CsYIn2Cl6 (R3)
functional: hybrid DFT (HSE06)
theoretical bandgap energy: 4.27 eV